Simulation summary

Task: estimate the r2SCAN+rVV10 result for R-3m Ba3As2O8(0001) on Fdd2 PtF4(100).
Answer: work of separation 0.85 J/m², shortest film–substrate distance 2.77 Å and interfacial dipole -5.00 eV

Q: What does r2SCAN with hybrid band edges give for a-Ta₂Zr₂O₉ on a silicon substrate (remark: a learned potential made the glass; this method failed its lab check)?
A: The ΔE_c (Ta₂Zr₂O₉ relative to Si) is 0.80 eV and the ΔE_v (Si relative to Ta₂Zr₂O₉) is 3.636 eV.

Task: estimate the r2SCAN+rVV10 with HSE06 band edges result for CuAu₃(110) on top of cubic cadmium sulfide (110) (remark: this method failed a lab check: a barrier's change between two metals on one substrate).
Answer: φ_Bn 0.72 eV and φ_Bp 1.39 eV

Task: estimate the r2SCAN+rVV10 with HSE06 band edges result for the thallium(0001)/single-layer α-In₂Se₃ (tetrahedral indium down) junction (remark: this method failed a lab check: a barrier's change between two contacts, against spectra).
Answer: φ_Bn 0.043 eV and φ_Bp 1.495 eV

Task: estimate the r2SCAN+rVV10 with HSE06 band edges result for a gallium selenide/bismuth triiodide heterobilayer (remark: this method failed a lab check: barrier for holes).
Answer: ΔE_v (BiI₃ relative to GaSe) -0.468 eV

Task: estimate the r2SCAN+rVV10 with HSE06 band edges result for the tantalum(V) nitride (011)/titanium aluminide (101) interface.
Answer: φ_Bn 0.21 eV

Q: What does r2SCAN with HSE06 band edges give for Ta₃Mo deposited on a-ZrO₂ (remark: a learned potential made the glass; doubtful)?
A: The φ_Bp is 3.91 eV.

Task: estimate the r2SCAN+rVV10 with HSE06 band edges result for Cu₂MgSiSe₄(010) deposited on copper gallium diselenide (101).
Answer: ΔE_v (Cu₂MgSiSe₄ relative to CuGaSe₂) -0.31 eV and ΔE_c (Cu₂MgSiSe₄ relative to CuGaSe₂) 0.44 eV

Task: estimate the r2SCAN+rVV10 result for CuBS₂(101) covered by hafnium nitride (100).
Answer: shortest film–substrate distance 2.00 Å and interfacial dipole -1.94 eV

Q: What does r2SCAN+rVV10 give for the disilicon dinitride oxide (010)/tungsten(110) interface?
A: The interfacial distance is 1.81 Å.

Q: What does r2SCAN+rVV10 with HSE06 band edges give for the strontium oxide (110)/palladium(001) interface?
A: The φ_Bn is 2.37 eV.

Task: estimate the r2SCAN with hybrid band edges result for a-Lu₂O₃ on a Ga₂AsSb substrate (remark: a learned potential made the glass; this method failed its lab check).
Answer: ΔE_c (Lu₂O₃ relative to Ga₂AsSb) 2.14 eV and ΔE_v (Ga₂AsSb relative to Lu₂O₃) 2.95 eV